At the HSE06 on r2SCAN geometries level, a Zn atom (bonded to 4 O; 1.96 Å from the defect) at an O vacancy (charge +2; the missing O was bonded to 4 Zn; nearest metals Zn at 2.0 Å, Zn at 2.2 Å, Zn at 2.6 Å, Zn at 2.9 Å and Zn at 3.3 Å) in amorphous Ga-Zn-O with Ga:Zn = 1:5 (remark: such values missed their lab check; a learned potential made the glass) shows a nuclear quadrupole coupling constant C_Q of ⁶⁷Zn of -15.0 MHz.

According to LAK on r2SCAN geometries, a Zn atom (bonded to 4 O; 3.97 Å from the defect) at an O vacancy (charge 0; the missing O was bonded to 4 Zn; nearest metals Zn at 1.7 Å, Zn at 1.7 Å, Zn at 1.8 Å, Zn at 2.4 Å and Zn at 3.2 Å) in amorphous In-Zn-O with In:Zn = 1:5 (remark: such values missed their lab check; a learned potential made the glass) has a nuclear quadrupole coupling constant C_Q of ⁶⁷Zn of 18.3 MHz.

At the LAK on r2SCAN geometries level, a Zn atom (bonded to 3 O at 1.84 to 1.97 Å) in amorphous Ga-Zn oxide (Ga:Zn = 1:1) (defect-free, quenched sample 3) (remark: such values missed their lab check; a learned potential made the glass) shows a nuclear quadrupole coupling constant C_Q of ⁶⁷Zn of 49.9 MHz.